DFT results

compound & system & method & remark & reaction energy (final less initial state) [eV] \\
\hline
threefold-coordinated Ga with a dangling bond, bonded to two Sb and one O, near the interface of Al2O3 on the Ga-terminated GaSb(001) surface & 0.2 Å into the GaSb from interface 1, the upper cation-terminated (001) face of GaSb against Al2O3, total charge 0, reaction: Ga• + HF → Ga-F + H & LC-ωPBE & one path at one site in one model; the released atom ends up bonded, not free; an end point may not be fully relaxed; the path dips below its start; the reactants have a lower arrangement; the products have a lower arrangement; not checked against measurements & -0.77 \\
a Ge dangling bond (backed by two Ge and one O) near the interface of GeO2 on Ge(001) & 0.9 Å into the Ge from interface 1, total charge 0, reaction: Ge-H + NH3 → Ge-NH2 + H2 & r²SCAN & one path at one site in one model; the bonds that change differ from those named; an end point may not be fully relaxed; may include a change elsewhere in the stack; the path dips below its start; not checked against measurements & -0.54 \\
gallium dangling bond back-bonded to three nitrogen atoms near the interface of SiO2 on polar Al0.25Ga0.75N faces & 0.6 Å into the Al0.25Ga0.75N from interface 1, the metal face, (0001), of Al0.25Ga0.75N against SiO2, total charge 0, reaction: among the atoms of Ga-H + HCl, a step that breaks Ga-O, Ga-H and Cl-H and forms Al-Cl and H-H & HISS & one path at one site in one model; an end point may not be fully relaxed; may include a change elsewhere in the stack; the path dips below its end; not checked against measurements & -1.38 \\
a Si dangling bond (backed by two Si and one O) near the interface of HfO2 on Si(001) & 0.4 Å into the Si from interface 1, the upper (001) face of Si against HfO2, total charge 0, reaction: Si• + HCl → Si-Cl + H & r2SCAN+rVV10 & one path at one site in one model; the released atom ends up bonded, not free; the start was held apart, and is no minimum; the path dips below its end; the products have a lower arrangement; not checked against measurements & -0.88 \\
intact Si–O bond near the interface between Si4O5N2 and Si(001) & 1.4 Å into the amorphous Si4O5N2 from interface 1, total charge 0, reaction: among the atoms of Si-O + HF, a step that breaks F-H and forms Si-F and O-H & r2SCAN+rVV10 & one path at one site in one model; not checked against measurements & 0.47 \\